According to harmonic transition-state theory on r²SCAN+rVV10//rev-vdW-DF2, the reaction Mo(C6H6)* → Mo(cyclo[CCHCHCHCHCH])* + H* on Mo(111) (remark: the same calculation in rev-vdW-DF2 missed its lab check on barriers) has a log10 of the forward rate constant in s⁻¹ (200 °C) of 5.3, a log10 of the forward rate constant in s⁻¹ (300 °C) of 6.6, a log10 of the forward rate constant in s⁻¹ (400 °C) of 7.4 and a log10 of the backward rate constant in s⁻¹ (300 °C, per site at unit coverages) of 3.4.
At the harmonic transition-state theory on rev-vdW-DF2 level, the reaction CH2C(CH2)CO* → CH2CCH2* + CO* on Ru(0001) (remark: this method missed its lab check on barriers) shows a log10 of the forward rate constant in s⁻¹ (200 °C) of 9.6, a log10 of the forward rate constant in s⁻¹ (300 °C) of 10.3, a log10 of the forward rate constant in s⁻¹ (400 °C) of 10.9 and a log10 of the backward rate constant in s⁻¹ (300 °C, per site at unit coverages) of 3.8.